First-principles data

1. V_Si close to the interface between nitrided SiO2 and the polar faces of 4H-SiC, 3.2 Å into the 4H-SiC from interface 1, the Si face, (0001), of 4H-SiC against nitrided SiO2, at a site bonded to 4 C: TASK (remark: one site in one model; a metastable level in HSE06; the same calculation in HSE06 missed its lab check) transition level above valence band of 4H-SiC (-1/-2) 1.65 eV